formula  symmetry  method  remark  total Fermi surface area, summed over both spins [Å⁻²]  average carrier speed at the Fermi level [×10⁵ m/s]  density of states at the Fermi level [states/(eV atom)]
tetragonal CaNi2Ge2  I4/mmm  RPBE  not checked against measurements  30.3  5.36  0.639
ε-Ti2N  -  DFT (PBEsol)  not checked against measurements  24.3  3.95  0.471
orthorhombic LaPd  Cmcm  DFT (PBEsol)  not checked against measurements  25.3  5.68  0.701
tetragonal TiPt8  I4/mmm  RPBE  not checked against measurements  39.6  4.98  1.08
NbRh  P2/m  LAK  not checked against measurements; the lattice has imaginary phonons at 295 K in one or more functionals  39.0  4.78  0.941
B19 MoRh  Pmma  DFT (PBEsol)  not checked against measurements; the lattice has imaginary phonons at 295 K in one or more functionals  48.4  6.26  0.734
NaTl-type LiZn  Fd-3m  TASK  not checked against measurements  35.9  12.0  0.274
tetragonal Ni2B  I4/mcm  r2SCAN meta-GGA  not checked against measurements  39.5  4.07  0.570